Calculated properties

Sr2Pt4NiGe3 (P-4m2, #115), neutral nickel antisite on the platinum site (Ni_{Pt}) (site 3 of 3), supercell size: 30 atoms | r2SCAN | density of states within about 0.4 eV of the Fermi energy: 0.673 states/eV per atom
MnPdO4 (C2/m, #12), 2D form, 1-layer-thick film | r2SCAN (remark: not the ground state) | total magnetic moment per atom: 0.50 Bohr magnetons per atom
MoPt2S5Te (Cm, #8) | HSE06 | calculated E_gap: 0.82 eV
LaCoPdSb2 (Cmme), Fe substituting for Co, 1 in 6 | r2SCAN | substitution energy: 0.93 eV
Ti5GeSb2 (I4/mcm, #140) | PET-OMat-S (machine-learned potential) | elastic modulus C44: 43.71 GPa | ν_VRH: 0.288 | longitudinal wave velocity of the polycrystalline aggregate: 5.422 km/s | polycrystalline shear wave velocity: 2.958 km/s | ΘD (elastic): 376.7 K
K2Ag2TiS4 (P1, #1) | PBEsol | E_form: -0.89 eV per atom
In2GaTe2Se (I4mm, #107), (100)-oriented surface, thickness t = 4.2 Å | HISS (remark: doubtful) | E_vac − EF: 5.13 eV
In2GeSTe2 (I4mm), Br substituting for S, 1 in 5 | PBEsol | a: 4.217 angstrom | lattice parameter c: 17.76 angstrom | average nearest-neighbor distance at the 6-coordinate dopant site: 3.118 angstrom | change in average atomic volume: 2.282 %
Zr5In (Cmmm, #65) | HISS | calculated E_gap: 0.00 eV
Y2PtZn5 (P2_1/m, #11) | HISS | density of states within about 0.4 eV of the Fermi energy: 0.392 states/eV per atom
NbAsSe5, 2D form | PBEsol | density of states within about 0.4 eV of the Fermi energy: 0.332 states/eV per atom
CaSnCd2O4 (Pmm2) | PBEsol | hole effective mass mh* harmonically averaged over directions: 1.401 m₀ | ω_max(Γ) of the simulation cell: 518.6 cm-1
Sc5Si2Bi (Fmmm, #69), silicon-site antimony (Sb_{Si}), sublattice concentration 1/8 | mBEEF | density of states within about 0.4 eV of the Fermi energy: 1.033 states/eV per atom
Cs2SrCdCl6 (Fm-3m, #225), neutral chlorine vacancy (V_{Cl}), supercell size: 30 atoms | vdW-DF2 (remark: doubtful: a missing or small moment may come from starting with too little spin, or none) | total spin magnetic moment of the cell: 0.000 Bohr magnetons | largest atomic spin magnetic moment: 0.000 Bohr magnetons
ScZr3Pd12 (P4/mmm), In substituting for Pd (site 4 of 5), 1 in 24 | r2SCAN | substitution energy: 1.73 eV
YAgOSe (R-3m, #166), (11-20)-oriented surface, thickness t = 9.9 Å | HISS | electron affinity χ: 3.62 eV